r2SCAN + T-matrix and Boltzmann transport gives Gd_Ga in wurtzite GaN (electrically neutral, 1x10^20 defects/cc) (remark: this method missed its lab check) a mean phonon-defect scattering rate (1 THz) of 0.32 ns⁻¹, a mean phonon-defect scattering rate (1.5 THz) of 2.5 ns⁻¹, a mean phonon-defect scattering rate (2 THz) of 18 ns⁻¹, a mean phonon-defect scattering rate (3 THz) of 220 ns⁻¹, a mean phonon-defect scattering rate (4 THz) of 60 ns⁻¹ and a mean phonon-defect scattering rate (6 THz) of 40 ns⁻¹.
scalar-relativistic LDA gives an isolated system of one neutral xenon atom and one neutral rhenium atom (lowest state found, referenced to the free atoms) (remark: not checked against measurements; lacks spin-orbit coupling, which matters here) an interaction energy (1.2 Å apart) of 137.5 eV, an interaction energy (1.3 Å apart) of 91.66 eV, an interaction energy (1.4 Å apart) of 60.90 eV, an interaction energy (1.5 Å apart) of 40.58 eV, an interaction energy (1.6 Å apart) of 26.91 eV and an interaction energy (1.8 Å apart) of 11.87 eV.
RPBE//rev-vdW-DF2 gives CH3C(C)CH adsorbed on the W(110) surface (remark: the same calculation in rev-vdW-DF2 missed its lab check) a formation energy (against CH4(g) and H2(g)) of 3.51 eV.
GGA-PBEsol gives the P21/c monoclinic phase of HfO2 with Ti dopants occupying 6.25% of cation sites (in-plane lattice fixed to the polar phase's (111) plane at +1% biaxial strain, most stable orientation of this phase, one Hf30Ti2O64 special quasirandom structure) (remark: not checked against measurements; the monoclinic phase is strongly distorted) an energy relative to the polar Pca21 film of 31.0 meV per formula unit.